the bands' velocities (r2SCAN, with PBEsol's spin-orbit correction) predicts that Hf$_{2}$N$_{3}$Y$_{2}$ [R$\bar{3}$m, no. 166] (spin-orbit: if heavy) has a r²SCAN intraband plasma frequency with spin-orbit coupling correction, if any of 2.99 eV.

DFT-r2SCAN gives a (116)-oriented Ba$_{2}$MnO$_{2}$Sb$_{2}$Zn$_{2}$ surface [I4/mmm, no. 139] a surface energy γ of 0.6 J m-2.

DFT-r2SCAN predicts that Ca$_{6}$O$_{8}$Pb [Fm$\bar{3}$m, no. 225] has a theoretical electronic band gap of 2.5 eV.

r2SCANh gives K$_{4}$NaNb$_{5}$O$_{15}$ [Pm, no. 6] a volume per atom of 13 Å³/atom.

DFT-r2SCAN gives half-Heusler CoSbZr [F$\bar{4}$3m, no. 216] a volume per atom of 19 Å³/atom.

Boltzmann equation in r2SCAN+rVV10 gives ZnGaAsTe [R3m] a ratio of coherence conductivity κ$_{c}$ to total lattice thermal conductivity κ$_{L}$ at 300 K (BTE with the r2SCAN functional) of 0.39 %, a ratio of maximum to minimum directional lattice thermal conductivity at 300 K from the Boltzmann transport equation with the r2SCAN functional of 1.23, a minimum over directions of the lattice thermal conductivity κ$_{l}$ at 300 K from r2SCAN Boltzmann transport of 14.62 W/m·K, a mean relative spectral width of the phonon modes at 300 K from Boltzmann transport theory at the r²SCAN level of 0.81 % and a r²SCAN+rVV10 κ$_{l}$,avg at T = 300 K of 16.89 W/m·K.

DFT-r2SCAN predicts that Bi3AsSe3 [R3m] has an E$_{form}$ of -0.3 eV atom⁻¹.

DFT-r2SCAN gives the (10-11) surface of Nd3N2 [P-3m1] a work function φ of 2.7 eV.

DD-r2SCANH with spin-orbit coupling predicts that 3R beta-cuprous thiocyanate [R3m, no. 160] has a theoretical electronic band gap of 3.9 eV. Experimentally, it has an optical gap of 3.6 eV (β, p-type, absorption edge at 345 nm, diffuse reflectance).

Meep, on r2SCAN+rVV10 gives In2BiP [I-42d] a wire-grid polarizer extinction ratio at 193 nm of 12.2 dB and a transmission of the wire grid at 193 nm of 28 %.

DFT-r2SCAN predicts that BaMg$_{2}$S$_{3}$ [Immm, no. 71] has a net spin moment of 0.0 μB/atom.

r2SCAN+rVV10 gives CoSb$_{3}$Th$_{5}$ [P6$_{3}$/mcm, no. 193] an E$_{p}$,mid/E$_{p}$,max of the three principal plasma energies of 0.51, a flat-surface absorptance averaged over the solar spectrum of 44 %, a light transmittance τ$_{v}$ of a layer of thickness 200 nm under daylight illumination of 0.00 %, a −ε′/ε″ (555 nm) of 0.00, a reflectance at 555 nm of 50 % and a reflectance difference between polarizations at 555 nm of 6 points.